## Mg2HfIr3 (Cmmm)
DFT-r2SCAN results
density of states at the Fermi level with spin-orbit coupling: 0.26 per eV per atom
cohesion energy calculated with SO coupling: 5.50 eV per atom

## Ba2AgGa3 (Fmmm)
DFT-r2SCAN results
stiffness matrix element C44: 17.4 GPa
stiffness matrix element C55: 21.6 GPa
stiffness matrix element C66: 19.0 GPa